Computed values

| Compound | Space group | System | Theory | Calculated Eg^dir [eV] | experimental value |
|---|---|---|---|---|---|
| InGaAl2O6 | Pm | - | DFT-PBEsol | 2.446 | - |
| ordered PbGe0.5Si0.5O4 | P-4m2 | - | HSE06@PBE | 2.417 | - |
| cubic CdSe | F-43m | - | PBE+D3(BJ) | 0.556 | band gap 1.7 eV (zincblende, 300 K) |
| orthorhombic SiSe2 | - | (100) biaxial strain, ε = +1.5% | HSE06@PBE | 2.955 | - |
| ordered Hf0.5Zr0.5GeO4 | I-4 | (001) biaxial strain, ε = +2% | AM05 | 3.534 | - |
| In6Se5S | - | two-dimensional (2D) nanosheet, ε_biax = +2% in plane | DFT-r2SCAN | 1.685 | - |
| SnMgO2 | P21/m | (001) biaxial strain, ε = -1.5% | DFT-PBEsol | 2.209 | - |
| wurtzite AlP | P63mc | (11-20) biaxial strain, ε = -3.6% | PBE0@PBE | 3.481 | unstrained AlP (F-43m): smallest direct gap 3.6 eV (298 K) |
| Rb2KNbO8 | I-42m | - | GW (G0W0@PBE) | 5.805 | - |
| ordered CdS0.75Se0.25 | Cm | - | PBE+D3(BJ) | 0.959 | - |
| ordered CdSn0.5Ge0.5O3 | R3 | - | PBE+U | 0.835 | - |
| LaBiAl2O6 | I-42m | at p = 1.5 GPa | HSEsol | 3.765 | - |